{"formula": "Y5Si3", "sg": "P63/mcm", "xc": "r2SCAN meta-GGA", "electronic DOS in a window of about ±0.4 eV centered on the Fermi energy [states/eV per atom]": 0.558}
{"formula": "Y9In3O2", "sg": "P-3m1", "xc": "r2SCAN+SOC", "electronic DOS in a window of about ±0.4 eV centered on the Fermi energy [states/eV per atom]": 0.787}
{"formula": "cubic Ti7Al", "sg": "Fm-3m", "case": "point defect Si_Al, substituted fraction x = 1/4", "xc": "DFT-LDA", "electronic DOS in a window of about ±0.4 eV centered on the Fermi energy [states/eV per atom]": 1.484}
{"formula": "monoclinic Mg15CuSi8", "sg": "Cm", "xc": "mBEEF", "electronic DOS in a window of about ±0.4 eV centered on the Fermi energy [states/eV per atom]": 0.214}
{"formula": "orthorhombic HfTaV2Ge2", "sg": "Cmcm", "xc": "DFT (PBEsol)", "electronic DOS in a window of about ±0.4 eV centered on the Fermi energy [states/eV per atom]": 0.475}
{"formula": "trigonal ScAu2AgGa2", "sg": "P-3m1", "case": "point defect Zr_Sc, substituted fraction x = 1/6", "xc": "r2SCAN meta-GGA", "electronic DOS in a window of about ±0.4 eV centered on the Fermi energy [states/eV per atom]": 0.436}
{"formula": "tetragonal Zr2RuPt3Si4", "sg": "P-4m2", "case": "point defect Ta_Zr, substituted fraction x = 1/8", "xc": "HSE03", "electronic DOS in a window of about ±0.4 eV centered on the Fermi energy [states/eV per atom]": 0.246}
{"formula": "orthorhombic HfWTi2O8", "sg": "C222", "case": "point defect V_Ti^{×}, cell size N_atoms = 36", "xc": "HSE06 hybrid DFT", "electronic DOS in a window of about ±0.4 eV centered on the Fermi energy [states/eV per atom]": 0.022, "spin polarization ratio near the Fermi energy [%]": 61.81, "net μ_spin per cell [Bohr magnetons]": 2, "maximum spin magnetic moment on a single atom [Bohr magnetons]": 0.601}
{"formula": "Sr2Cu4GeAs3", "sg": "P-4m2", "case": "neutral Sr vacancy, 30-atom cell", "xc": "HSE06 hybrid DFT", "electronic DOS in a window of about ±0.4 eV centered on the Fermi energy [states/eV per atom]": 0.291}
{"formula": "L21 HfCu2Al", "case": "point defect Zn_Cu, substituted fraction x = 1/16", "xc": "r2SCAN meta-GGA", "electronic DOS in a window of about ±0.4 eV centered on the Fermi energy [states/eV per atom]": 0.293}
{"formula": "trigonal Hf3NbC2Si2", "sg": "P3m1", "xc": "OFR2", "electronic DOS in a window of about ±0.4 eV centered on the Fermi energy [states/eV per atom]": 0.407}
{"formula": "tetragonal Hf2Nb2CN3", "sg": "P4/mmm", "case": "point defect Mo_Hf (next to 6 N), substituted fraction x = 1/8", "xc": "DFT (PBEsol)", "electronic DOS in a window of about ±0.4 eV centered on the Fermi energy [states/eV per atom]": 0.367}
{"formula": "monoclinic SrCa2Pt9", "sg": "C2/m", "case": "point defect Hf_Ca, substituted fraction x = 1/6", "xc": "BEEF-vdW", "electronic DOS in a window of about ±0.4 eV centered on the Fermi energy [states/eV per atom]": 0.610}
{"formula": "tetragonal PtNi3Si2", "sg": "P4mm", "case": "point defect V_Ni^{×} (13-fold site), cell size N_atoms = 24", "xc": "v2-sregTM", "electronic DOS in a window of about ±0.4 eV centered on the Fermi energy [states/eV per atom]": 0.273}
{"formula": "orthorhombic V4GaC2", "sg": "Cmcm", "case": "point defect Cd_Ga, substituted fraction x = 1/6", "xc": "DFT-LDA", "electronic DOS in a window of about ±0.4 eV centered on the Fermi energy [states/eV per atom]": 0.658}
{"formula": "Hf2ZrC2N", "sg": "P-3m1", "xc": "r2SCAN meta-GGA", "electronic DOS in a window of about ±0.4 eV centered on the Fermi energy [states/eV per atom]": 0.150}
{"formula": "cubic ZrRu2Sn", "sg": "Fm-3m", "xc": "HSE06 hybrid DFT", "electronic DOS in a window of about ±0.4 eV centered on the Fermi energy [states/eV per atom]": 0.056}
{"formula": "tetragonal FeGe2", "sg": "I4/mcm", "case": "point defect Rh_Ge, substituted fraction x = 1/16", "xc": "r2SCAN meta-GGA", "electronic DOS in a window of about ±0.4 eV centered on the Fermi energy [states/eV per atom]": 0.469, "spin polarization ratio near the Fermi energy [%]": -18.80, "net μ_spin per cell [Bohr magnetons]": 15.02, "maximum spin magnetic moment on a single atom [Bohr magnetons]": 2.241}
{"formula": "trigonal ZrNb2CN2", "sg": "P-3m1", "xc": "HSE03+SOC", "electronic DOS in a window of about ±0.4 eV centered on the Fermi energy [states/eV per atom]": 0.324}
{"formula": "SrMgLaIn", "sg": "F-43m", "case": "neutral Mg-on-La antisite, 32-atom cell", "xc": "HSE06 hybrid DFT", "electronic DOS in a window of about ±0.4 eV centered on the Fermi energy [states/eV per atom]": 0.505}
{"formula": "rhombohedral PdPt2Sb2", "sg": "R-3m", "case": "point defect Si_Sb, substituted fraction x = 1/14", "xc": "DFT (PBEsol)", "electronic DOS in a window of about ±0.4 eV centered on the Fermi energy [states/eV per atom]": 0.385}
{"formula": "cubic FeSi", "sg": "Pm-3m", "case": "point defect Ge_Si, substituted fraction x = 1/16", "xc": "r2SCAN+rVV10", "electronic DOS in a window of about ±0.4 eV centered on the Fermi energy [states/eV per atom]": 0.436}
{"formula": "rock salt LuS", "sg": "Fm-3m", "case": "point defect Cl_S, dopant: Cl, 6.25%", "xc": "HSE06 hybrid DFT", "remark": "doubtful: the k-mesh, or the interpolation on it, may be too coarse", "electronic DOS in a window of about ±0.4 eV centered on the Fermi energy [states/eV per atom]": 0.389}
{"formula": "Hf3TiN4", "sg": "Cmmm", "case": "Zr substituting for Hf (site 2 of 2), 8.33% Zr", "xc": "r2SCAN meta-GGA", "electronic DOS in a window of about ±0.4 eV centered on the Fermi energy [states/eV per atom]": 0.374}
{"formula": "monoclinic La6CN2O3", "sg": "C2/m", "case": "point defect V_La^{×} (next to 2 C, 1 N and 3 O), cell size N_atoms = 36", "xc": "r2SCAN+D3(BJ)", "electronic DOS in a window of about ±0.4 eV centered on the Fermi energy [states/eV per atom]": 0.204}
{"formula": "cubic Ti3Sn", "sg": "Pm-3m", "case": "point defect Fe_Ti, substituted fraction x = 1/24", "xc": "r2SCAN+rVV10", "electronic DOS in a window of about ±0.4 eV centered on the Fermi energy [states/eV per atom]": 0.976, "spin polarization ratio near the Fermi energy [%]": 2.33, "net μ_spin per cell [Bohr magnetons]": 2.342, "maximum spin magnetic moment on a single atom [Bohr magnetons]": 2.818}
{"formula": "TaW2SnS8", "case": "Cl substituting for S (next to 3 W) in a sheet, 1 in 32", "xc": "GAM", "electronic DOS in a window of about ±0.4 eV centered on the Fermi energy [states/eV per atom]": 0.276}
{"formula": "orthorhombic Yb2Co3NiSi4", "sg": "C222", "xc": "AM05", "electronic DOS in a window of about ±0.4 eV centered on the Fermi energy [states/eV per atom]": 0.542}
{"formula": "trigonal AgZn7Ga4", "sg": "P-3m1", "case": "point defect Li_Ag, substituted fraction x = 1/4", "xc": "r2SCAN meta-GGA", "electronic DOS in a window of about ±0.4 eV centered on the Fermi energy [states/eV per atom]": 0.261}
{"formula": "V3Cr5", "sg": "Cmmm", "case": "Nb substituting for V (site 1 of 2), 1 in 12", "xc": "r2SCAN meta-GGA", "electronic DOS in a window of about ±0.4 eV centered on the Fermi energy [states/eV per atom]": 0.758}
{"formula": "Ir2Co3Rh", "sg": "Pmm2", "xc": "GAM", "electronic DOS in a window of about ±0.4 eV centered on the Fermi energy [states/eV per atom]": 1.228, "spin polarization ratio near the Fermi energy [%]": -30.96, "maximum spin magnetic moment on a single atom [Bohr magnetons]": 1.954}
{"formula": "orthorhombic Ca2Ga4SnGe", "sg": "Cmmm", "xc": "rSCAN", "electronic DOS in a window of about ±0.4 eV centered on the Fermi energy [states/eV per atom]": 0.411}